Simulation summary

diffusion of host Ru atoms along the [1$\bar{2}$10](10$\bar{1}$3) STGB of HCP ruthenium
functional: RPBE
remark: the same calculation in r2SCAN missed its lab check
Ru vacancy formation energy: 1.87 eV
formation energy E$_f$ of the Ru self-interstitial defect: 4.11 eV